Simulation summary

Q: What does r²SCAN+D3(BJ) give for ordered BaSe0.5S2.5 (#5) (remark: doubtful: it includes the strain energy of another functional's geometry)?
A: The energy of mixing from BaS3 and BaSe3 in the Aea2 structure is -4.899 meV/atom.